MgZn₂O₃ (space group #139) (-0.75% uniaxial strain along [001]) was studied in DFT-PBEsol (remark: doubtful), where its lattice thermal conductivity across the c axis at 300 K equals 12.79 W/(m K).

Within DFT-PBEsol, BeZnS₂ (space group #160) (remark: doubtful) is found to have a lattice thermal conductivity across the c axis at 300 K of 29.62 W/(m K).